[B3LYP-D4/C-PCM with 12 explicit outer waters] [SnF3]⁻(aq), trigonal pyramidal, singlet: d_avg(Sn–F) = 2.105 Å, number of H-bonds donated to outer-shell waters = 0.00, number of HOH···solute hydrogen bonds from the outer waters = 6
[B3LYP-D4/C-PCM with 12 explicit outer waters] [SnF3(OH)3]²⁻ dianion in the aqueous phase, octahedral, singlet: d_avg(Sn–F) = 2.065 Å, d_avg(Sn–OH) = 2.039 Å, number of H-bonds donated to outer-shell waters = 3, number of HOH···solute hydrogen bonds from the outer waters = 8